{"compound": "Sc4SnO", "space_group": "C2/c", "method": "r2SCAN meta-GGA", "average QTAIM atomic volume of Sc [Å3]": 16.7, "average QTAIM atomic volume of Sn [Å3]": 37.5, "average QTAIM atomic volume of O [Å3]": 12.1}
{"compound": "Ca4O(PO4)2", "space_group": "P21", "method": "r2SCAN meta-GGA", "hole effective mass along the a axis [m₀]": 9.6}
{"compound": "Au1 Fe1 O6 Sr2", "space_group": "C2/m", "method": "r2SCAN+U shifted to the HSE06 gap", "calculated energy difference ΔE (absorption onset minus band gap) [eV]": 0.28, "direct-transition absorption onset at α = 10 × 10⁴ cm⁻¹ [eV]": 2.56, "absorption coefficient at 589 nm from direct transitions [per μm]": 0.00, "ideal solar cell efficiency η (thickness L = 0.5 μm, direct absorption) [%]": 14.2}
{"compound": "Ca1 Ga3 Mg1", "space_group": "I-4m2", "method": "r2SCAN meta-GGA", "free-carrier plasma energy without interband screening [eV]": 4.73, "lowest bare plasma energy over all polarisations [eV]": 3.63, "lowest plasmon energy ħω_pl [eV]": 13.14, "solar energy absorption of an opaque layer [%]": 42, "luminous transmittance T_lum for a 10 nm thin film [%]": 16, "width of the photon-energy range with hyperbolic dispersion [eV]": 0.30}